Calculated properties

Q: What does LDA give for HfVO4 (Pmc21) (+0.5% uniaxial strain along [001])?
A: The electronic density of states near the Fermi level (within about 0.4 eV) is 0.299 states/eV per atom and the largest on-site spin moment is 0.797 μB.

Q: What does r²SCAN give for Co3Pt2Si10 (I4/mmm, tetragonal) (-1.5% biaxial strain in the (100) plane)?
A: The electronic density of states near the Fermi level (within about 0.4 eV) is 0.211 states/eV per atom, the ΔE vs. the undeformed cell is 6.494 meV/atom and the average in-plane stress (tensile positive) is -5.007 GPa.

Q: What does GGA-PBEsol give for HfMoCN (P-6, hexagonal) (at 12 GPa)?
A: The electronic density of states near the Fermi level (within about 0.4 eV) is 0.305 states/eV per atom.

Task: estimate the GGA-PBEsol result for AlVC2 (P3m1, trigonal) (+2% uniaxial strain along [0001]) (remark: doubtful: the average over energy may be far from the value at the Fermi level itself, and can even change the other way).
Answer: electronic density of states near the Fermi level (within about 0.4 eV) 0.353 states/eV per atom and spin polarization ratio near the Fermi energy 7.32 %

Task: estimate the r²SCAN result for LiAuSb (P-43m, cubic).
Answer: electronic density of states near the Fermi level (within about 0.4 eV) 0.429 states/eV per atom and E − E(F-43m ordering) 94.90 meV/atom

Q: What does revTPSS give for Al4HfNbC5 (R3m) (on the lattice of Al4HfZrC5)?
A: The electronic density of states near the Fermi level (within about 0.4 eV) is 0.205 states/eV per atom.

Task: estimate the r²SCAN result for Ti5SiC6 (P31m, trigonal).
Answer: electronic density of states near the Fermi level (within about 0.4 eV) 0.079 states/eV per atom

Task: estimate the GGA-PBEsol result for Fe5B2Si (I4/mcm, tetragonal).
Answer: electronic density of states near the Fermi level (within about 0.4 eV) 0.879 states/eV per atom, spin polarization ratio near the Fermi energy -41.26 % and largest on-site spin moment 2.081 μB

Task: estimate the rVV10 result for CuIn2O4 (Fd-3m).
Answer: electronic density of states near the Fermi level (within about 0.4 eV) 0.533 states/eV per atom, spin polarization ratio near the Fermi energy -69.90 % and largest on-site spin moment 0.593 μB

Task: estimate the GGA-PBEsol result for Ti5Ge3 (P6_3/mcm, hexagonal) (-1.5% uniaxial strain along [0001]).
Answer: electronic density of states near the Fermi level (within about 0.4 eV) 0.700 states/eV per atom, ΔE vs. the undeformed cell 2.868 meV/atom and uniaxial stress σ (positive in tension) -4.086 GPa

Task: estimate the LDA result for Sc3B5N8 (P3m1).
Answer: electronic density of states near the Fermi level (within about 0.4 eV) 0.280 states/eV per atom

Q: What does revTPSS give for RuCoIr2Si8 (P2/m, monoclinic) (at 2.5 GPa)?
A: The electronic density of states near the Fermi level (within about 0.4 eV) is 0.419 states/eV per atom.

Q: What does PBE+D3(BJ) give for Mo3ReS8 (Pmm2) (+0.5% uniaxial strain along [010])?
A: The electronic density of states near the Fermi level (within about 0.4 eV) is 0.241 states/eV per atom.

Q: What does LDA give for CsNa2 (P63/mmc)?
A: The electronic density of states near the Fermi level (within about 0.4 eV) is 0.594 states/eV per atom.

Q: What does WC give for ordered TiGe0.25Si1.75 (C2, monoclinic) (+3.6% shear strain between [001] and [010])?
A: The electronic density of states near the Fermi level (within about 0.4 eV) is 0.360 states/eV per atom, the ΔE vs. the undeformed cell is 4.105 meV/atom and the stress in shear is 2.643 GPa.

Q: What does GGA-PBEsol give for FeCoPt6 (P4mm, tetragonal)?
A: The electronic density of states near the Fermi level (within about 0.4 eV) is 1.210 states/eV per atom and the largest on-site spin moment is 3.213 μB.